Calculated properties

HISS run on HNiOCl (space group P63mc), (11-20) surface, 6.6 Å film finished: total magnetic moment per atom = 0.50 μB per atom